First-principles data

FeNiP4 (P2/m, monoclinic) / r2SCAN+rVV10 (remark: the magnetic order is undecided) / maximum on-site magnetic moment: 0.78 μ_B / net magnetization: 0.00 T / absolute DOS spin polarization at EF: 0.0 % / E(lowest non-FM order) − E(FM): -2.8 meV per magnetic atom
N2OScZr2 (I4/mmm, tetragonal) / PBEsol / room-temperature resistivity: 15.6 micro-ohm cm